* amorphous In-Ga-Zn oxide (In:Ga:Zn = 1:3:2), O atom (bonded to 1 In and 2 Ga; 3.77 Å from the defect) at an O vacancy holding one H (charge -1; as H on metal; the missing O was bonded to 2 Ga and 1 Zn; nearest metals Ga at 1.5 Å, Ga at 1.6 Å, Zn at 2.0 Å, Ga at 3.5 Å and Zn at 3.5 Å): LAK on r2SCAN geometries (remark: such values missed their lab check; a learned potential made the glass; metals trap two of the electrons, and in HSE06 such forms are almost never as stable as charge +1) NQCC C_Q for ¹⁷O 4.76 MHz